## Hf-Ti-Ag compound HfTiAg2 in P4mm, No. 99
optB86b-vdW results
remark: doubtful: it includes the strain energy of another functional's geometry
formation energy from the elements: -0.1 eV atom⁻¹

## AgGaS2O8 in C2/m, No. 12
HSE06 results
formation energy from the elements: -1.5 eV atom⁻¹

## ZnCd3Hg2S4Se2 in P1, No. 1
r2SCAN results
formation energy from the elements: -0.6 eV atom⁻¹

## Na2Fe2OSe2 in I4/mmm
r2SCAN results
formation energy from the elements: -1.0 eV atom⁻¹

## Cs3Rb2AuBiSb in R3m
r2SCAN results
formation energy from the elements: -0.6 eV atom⁻¹

## Ta8Ni in I4/mmm
HSE06 results
remark: doubtful: it includes the strain energy of another functional's geometry
formation energy from the elements: 0.0 eV atom⁻¹

## Mg-La-Pt-Al compound MgLa2Pt2Al3 in Cm, No. 8
PET-MAD-S 1.6 (machine-learned potential) results
formation energy from the elements: -1.0 eV atom⁻¹

## MgZnCd3STe4 in Cc
PBEsol results
remark: doubtful: it relaxed to a cell whose proportions differ from the given one's by over 8%
formation energy from the elements: -0.5 eV atom⁻¹

## calcium iron nickel silicide CaFeNiSi2 in I-4m2, No. 119
r2SCAN results
formation energy from the elements: -0.5 eV atom⁻¹

## Zr-Zn-In compound Zr4Zn2In5 in P2/m, No. 10
HSE06 results
formation energy from the elements: -0.4 eV atom⁻¹

## Sr-Ag-In compound SrAgIn2 in R-3m, No. 166
PET-MAD-S 1.6 (machine-learned potential) results
formation energy from the elements: -0.4 eV atom⁻¹

## Pd6SnSb2 in P-62m
PET-OMat-S (machine-learned potential) results
formation energy from the elements: -0.5 eV atom⁻¹

## V3W3Mo2 in Immm
vdW-DF3-opt2 results
remark: doubtful: it includes the strain energy of another functional's geometry
formation energy from the elements: -0.1 eV atom⁻¹

## hafnium zirconium nitride HfZr4N in P-1, No. 2
HSE06 results
remark: doubtful: it includes the strain energy of another functional's geometry
formation energy from the elements: -0.7 eV atom⁻¹

## Al4SeS5 in Cm
r2SCAN+D3(BJ) results
formation energy from the elements: -1.3 eV atom⁻¹

## Ti4Si5Ge3 in Cm, No. 8
LDA results
remark: doubtful: it includes the strain energy of another functional's geometry
formation energy from the elements: -0.6 eV atom⁻¹